{"formula": "BaSnO3", "sg": "R-3", "case": "(11-20) surface, 8.5 Å film", "xc": "r2SCAN+D3(BJ)", "surface energy [J/m²]": 0.93}
{"formula": "Y3Cu2Zn4(001) slab", "sg": "C2/m", "case": "22.7 Å thick film", "xc": "PET-MAD-S 1.6 (machine-learned potential)", "surface energy [J/m²]": 1.08}
{"formula": "TiRh5Ga4", "sg": "P4/mmm", "case": "(101) surface, 11.5 Å film", "xc": "DFT-HSE06", "remark": "doubtful: it includes the strain energy of another functional's geometry", "surface energy [J/m²]": 2.21}
{"formula": "Ti2Co(100) slab", "sg": "I4/mmm", "case": "11.8 Å thick film", "xc": "DFT-HSE06", "remark": "doubtful: it includes the strain energy of another functional's geometry", "surface energy [J/m²]": 2.45}
{"formula": "chrome carbide(110) slab", "sg": "Cmcm", "case": "10.7 Å thick film", "xc": "SevenNet-0 (machine-learned potential)", "surface energy [J/m²]": 2.58}
{"formula": "Ba2As(100) slab", "sg": "I4/mmm", "case": "12.3 Å thick film", "xc": "HSEsol", "remark": "doubtful: it includes the strain energy of another functional's geometry", "surface energy [J/m²]": 0.42}
{"formula": "B19 MoRh(001) slab", "case": "19.1 Å thick film", "xc": "optB88-vdW", "remark": "doubtful: it includes the strain energy of another functional's geometry", "surface energy [J/m²]": 2.38}
{"formula": "LaPtGe3(100) slab", "sg": "P2/m", "case": "12.7 Å thick film", "xc": "DFT-PBEsol", "surface energy [J/m²]": 1.19}
{"formula": "Y3Rh2PdIn3", "sg": "P-62m", "case": "(10-10) surface, 12.9 Å film", "xc": "DFT-PBEsol", "surface energy [J/m²]": 1.43}
{"formula": "Y2Sb(101) slab", "sg": "P4/nmm", "case": "11.7 Å thick film", "xc": "PET-MAD-S 1.6 (machine-learned potential)", "surface energy [J/m²]": 1.29}
{"formula": "Ni6SnTeSe(100) slab", "sg": "I4mm", "case": "5.6 Å thick film", "xc": "DFT-PBEsol", "remark": "doubtful: the cells may differ in a second way, such as a distortion that only some of them made, so their differences needn't come from the stated change", "surface energy [J/m²]": 1.10}
{"formula": "ordered In0.2Ga0.8P0.2Sb0.8(11-20) slab", "sg": "R3m", "case": "8.6 Å thick film", "xc": "PET-OMat-S (machine-learned potential)", "surface energy [J/m²]": 0.36}
{"formula": "Ba2PtGa(11-20) slab", "sg": "R3m", "case": "6.7 Å thick film", "xc": "PET-OMAD-S (machine-learned potential)", "surface energy [J/m²]": 0.46}
{"formula": "ordered Mg0.4Zn0.6Se0.4Te0.6(11-20) slab", "sg": "R3m", "case": "8.5 Å thick film", "xc": "DFT (LDA)", "remark": "doubtful: it includes the strain energy of another functional's geometry", "surface energy [J/m²]": 0.45}
{"formula": "TiVSi4(001) slab", "sg": "C2/m", "case": "21.2 Å thick film", "xc": "DFT-HSE06", "remark": "doubtful: it includes the strain energy of another functional's geometry", "surface energy [J/m²]": 1.44}
{"formula": "Ca3Ag2Ge4(010) slab", "sg": "C2/m", "case": "4.4 Å thick film", "xc": "DFT-r2SCAN", "surface energy [J/m²]": 0.89}